Computed values

compound  symmetry  system  theory  remark  result
Pt5GaP  P4/mmm  electrons  r²SCAN + SOC  The undoped crystal's own electrons and holes change the coefficient by 10 μV/K or more up to 10²¹ per cm³ at 300 K, up to 10²¹ at 600 K and up to 10²¹ at 900 K, and the second set's often at heavier doping and lower temperature too. Those values hang on the overlap, and on giving electrons and holes the same relaxation time. r2SCAN can close a real gap. HSE06 gives these bands no gap  Seebeck coefficient at 300 K (doping 1e+18 per cm³) 0 μV/K; Seebeck coefficient at 300 K (doping 1e+19 per cm³) 0 μV/K; Seebeck coefficient at 300 K (doping 1e+20 per cm³) 0 μV/K; Seebeck coefficient at 300 K (doping 1e+21 per cm³) -6 μV/K
Ga7AlO12  P-1  electrons in the conduction band  r²SCAN + SOC  -  Seebeck coefficient at 300 K (doping 1e+18 per cm³) -332 μV/K; Seebeck coefficient at 300 K (doping 1e+19 per cm³) -150 μV/K; Seebeck coefficient at 300 K (doping 1e+20 per cm³) -41 μV/K
cubic antiperovskite K3AuO  -  electrons in the conduction band  r²SCAN + SOC  The undoped crystal's own electrons and holes change the coefficient by 10 μV/K or more up to 10¹⁸ per cm³ at 600 K and up to 10¹⁹ at 900 K, and the second set's often at heavier doping and lower temperature too. Those values hang on the gap, and on giving electrons and holes the same relaxation time. r2SCAN usually makes a gap too narrow. HSE06 gives these bands a gap of 1.39 eV  Seebeck coefficient at 300 K (doping 1e+18 per cm³) -477 μV/K; Seebeck coefficient at 300 K (doping 1e+19 per cm³) -282 μV/K; Seebeck coefficient at 300 K (doping 1e+20 per cm³) -115 μV/K; Seebeck coefficient at 300 K (doping 1e+21 per cm³) -33 μV/K
Cd2Si2As3P  C2  free holes  HSE06 + SOC  -  Seebeck coefficient at 300 K (doping 1e+18 per cm³) 365 μV/K; Seebeck coefficient at 300 K (doping 1e+19 per cm³) 193 μV/K; Seebeck coefficient at 300 K (doping 1e+20 per cm³) 102 μV/K; Seebeck coefficient at 300 K (doping 1e+21 per cm³) 63 μV/K
sillimanite (Al2SiO5)  Pnma  free holes  r²SCAN + SOC  -  Seebeck coefficient at 300 K (doping 1e+18 per cm³) 730 μV/K; Seebeck coefficient at 300 K (doping 1e+19 per cm³) 532 μV/K; Seebeck coefficient at 300 K (doping 1e+20 per cm³) 334 μV/K; Seebeck coefficient at 300 K (doping 1e+21 per cm³) 148 μV/K
BaHgSn  P6_3/mmc  electrons in the conduction band  r²SCAN + SOC  The undoped crystal's own electrons and holes change the coefficient by 10 μV/K or more up to 10²⁰ per cm³ at 300 K, up to 10²⁰ at 600 K and up to 10²¹ at 900 K, and the second set's often at heavier doping and lower temperature too. Those values hang on the overlap, and on giving electrons and holes the same relaxation time. r2SCAN can close a real gap. HSE06 gives these bands no gap  Seebeck coefficient at 300 K (doping 1e+18 per cm³) 0 μV/K; Seebeck coefficient at 300 K (doping 1e+19 per cm³) -1 μV/K; Seebeck coefficient at 300 K (doping 1e+20 per cm³) -17 μV/K; Seebeck coefficient at 300 K (doping 1e+21 per cm³) -52 μV/K
Sr3SnSe4  P4/mmm  free holes  HSE06 + SOC  -  Seebeck coefficient at 300 K (doping 1e+18 per cm³) 415 μV/K; Seebeck coefficient at 300 K (doping 1e+19 per cm³) 219 μV/K; Seebeck coefficient at 300 K (doping 1e+20 per cm³) 52 μV/K
Mg2SeS  R-3m  free holes  r²SCAN + SOC  -  Seebeck coefficient at 300 K (doping 1e+18 per cm³) 479 μV/K; Seebeck coefficient at 300 K (doping 1e+19 per cm³) 287 μV/K; Seebeck coefficient at 300 K (doping 1e+20 per cm³) 130 μV/K; Seebeck coefficient at 300 K (doping 1e+21 per cm³) 50 μV/K